| Crystal | Symmetry | Case | Method | Result |
|---|---|---|---|---|
| Ag2Zn2In2TeSe5 | P1 | - | PBEsol | G_VRH 17.65 GPa; aggregate Young's modulus Y (VRH) 47.79 GPa; Γ-point frequency of the computational cell's topmost phonon branch 225.8 1/cm; ΔE_mix vs. Cm AgZnInTe3 and Cm AgZnInSe3 5.034 meV per atom; Poisson's ratio (Voigt–Reuss–Hill average) 0.354; longitudinal wave velocity of the polycrystalline aggregate 3.686 km s⁻¹ |
| Cu2CdSiSeTe3 | Cm | -3% uniaxial strain along [100] | PBEsol | mean atomic volume 25.6 A^3/atom |